DFT results

[MACE-MPA-0 (machine-learned potential)] Pd5Ge in C2/m: formation energy = -0.31 eV/atom
[r²SCAN] DyCuOSe in P4/nmm, -2.25% biaxial strain parallel to (100): net magnetic moment μ = 1.25 Bohr magnetons per atom
[GGA-PBEsol] Sc2ZrNiCu2Al3 in Amm2, +2.25% biaxial strain parallel to (100): mean density of states in a window of roughly ±0.2 eV centred on E_F = 0.525 states/eV per atom, mean in-plane stress (negative in compression) = 2.084 GPa
[r²SCAN] Cr6Al2O in P-3m1: mass per unit volume = 6.147 g cm⁻³, ⟨d_NN⟩ = 2.112 Å, cell parameter a = 5.201 Å, cell length c = 4.404 Å, mean first-shell distance ⟨R⟩ for the Cr site = 1.981 Å
[HSE] ScHf3C2Te2 in P3m1: computed energy band gap = 0.00 eV
[MACE-MPA-0 (machine-learned potential)] Ag2TiS2Te in Cmc21: volume per atom = 26.4 Å³ per atom
[r²SCAN] perovskite LaInO3, +2.4% biaxial strain parallel to (001): electron band mass = 0.46 m₀
[r²SCAN-L] CaNiO2 in P4/mmm, at 8 GPa (remark: doubtful: the average over energy may be far from the value at the Fermi level itself, and can even change the other way): mean density of states in a window of roughly ±0.2 eV centred on E_F = 0.508 states/eV per atom
[PET-OMat-S+D3(BJ) (machine-learned potential)] Be4CdTe5 in I-4m2: lowest zone-centre optic mode frequency (negative when imaginary) = 39.55 cm⁻¹
[r²SCAN] Sr2AlNbO6 in Fm-3m, +1.5% biaxial strain parallel to (111) (remark: doubtful: the result may have an error that comes from the set-up or the analysis): harmonic mean of the directional hole effective masses = 1.262 m₀
[GGA-PBEsol] InGaAlN3 in P3m1: lowest zone-centre optic mode frequency (negative when imaginary) = 91.98 cm⁻¹
[SevenNet-l3i5 (machine-learned potential)] Zr4As3O in Cmmm: bulk modulus = 123 GPa
[r²SCAN] BaSrRhGe in R3m, -3% biaxial strain parallel to (0001): computed energy band gap = 0.00 eV
[SevenNet-l3i5 (machine-learned potential)] Mg3WPd12 in P4/mmm: single-crystal elastic constant C44 = 67.58 GPa, ν_VRH = 0.348, isotropic aggregate V_P = 4.520 km/s, polycrystalline transverse sound velocity = 2.184 km/s, Debye temperature (elastic) = 292.6 K
[GGA-PBEsol] Cu2PbSeTe2 in Cmc2_1: mean density of states in a window of roughly ±0.4 eV centred on E_F = 0.633 states/eV per atom
[HSE] UPb in I4_1/amd: mean density of states in a window of roughly ±0.2 eV centred on E_F = 0.697 states/eV per atom, spin polarisation near the Fermi level = 31.33 %, maximum local spin moment = 2.753 μ_B
[r²SCAN] BaPb3 in R-3m, +1.5% uniaxial strain along [0001]: mean density of states in a window of roughly ±0.4 eV centred on E_F = 0.474 states/eV per atom, uniaxial tensile stress (negative in compression) = 0.795 GPa
[HSE] YSc2InN in P4/mmm, +3% biaxial strain parallel to (100): computed energy band gap = 0.00 eV
[PET-MAD-S 1.6 (machine-learned potential)] MgLuPd4In2 in R-3m, uniaxial [0001] strain of +0.75%: strain energy per atom = 0.422 meV per atom, uniaxial tensile stress (negative in compression) = 1.058 GPa
[GFN1-xTB (tight binding)] Al8PAs5Sb2 in R3m, +1% biaxial strain parallel to (11-20): volume per atom = 22.7 Å³ per atom
[DFT-LDA] L12 Pt3Al, -2% biaxial strain parallel to (111): computed energy band gap = 0.00 eV
[GGA-PBEsol] ScNiNS in P4/mmm: volume per atom = 12.6 Å³ per atom
[r²SCAN] La2IrO5 in I4/m, external pressure of 10 GPa: computed energy band gap = 0.00 eV
[HSE] Rb2CdGeSe4 in I-4, sheared by +4.5% between the [100] and [001] axes: computed minimum direct band gap = 2.482 eV, harmonic mean of the directional hole effective masses = 0.853 m₀, strain energy per atom = 2.167 meV per atom, shear stress σ_s = 0.464 GPa